Simulation summary

| formula | symmetry | system | theory | net spin moment of the cell [μB] | largest spin moment on one atom [μB] |
|---|---|---|---|---|---|
| tellurium trioxide | R-3c | palladium incorporated on the tellurium sublattice, 1 out of 8 | r2SCAN | 1.999 | 0.352 |
| sodium tetrabromogallate | Pnma | neutral bromine monovacancy (site 2 of 3), supercell of 24 atoms | TM | 1 | 0.316 |